Simulation summary

PbP in Pmma by DFT (r2SCAN) => calculated band gap 0.0 eV
CaGa3Ni in Pm-3m by DFT (r2SCAN) => calculated band gap 0.0 eV